| formula | case | functional | remark | Bader effective charge of ruthenium in the ground state [e] | QTAIM charge of Ru in the presence of the core hole, including the hole's charge [e] | spread of initial-state Ru 3d5/2 binding-energy shifts over like sites (maximum minus minimum) [eV] |
|---|---|---|---|---|---|---|
| pristine ruthenium (0001) substrate | surface Ru atom (bonded to H and 9 Ru; level with the adsorbate-free surface's top heavy atom; one of 4 alike) beside reacted Mo(C6H6)2 (split into C12H10Mo (on Ru) and 2 × H (on Ru)), areal coverage of 0.99 per square nanometer | r²SCAN on r²SCAN+rVV10 geometries | other products may be lower | 0.01 | -0.27 | 0.08 |